Calculated properties

Calculations on a Ga atom (bonded to 4 O; 2.88 Å from the defect) at an O vacancy with one H 2.4 Å away (charge -1; as H on metal; the missing O was bonded to 2 Ga and 1 Zn; the metals nearest to the vacant site are Ga at 1.5 Å, Zn at 1.7 Å, Ga at 2.1 Å, Ga at 2.6 Å and Ga at 2.9 Å) in amorphous gallium-zinc oxide (5:1 Ga:Zn) with HSE06 on r2SCAN geometries (remark: such values missed their lab check; a learned potential made the glass; metals trap two of the electrons) yield a nuclear quadrupole coupling constant C_Q of ⁷¹Ga of 13.7 MHz.